Calculated properties

[HSE06] wurtzite InN(10-10) slab, d_slab = 15.5 Å: ionization potential (IP) = 5.73 eV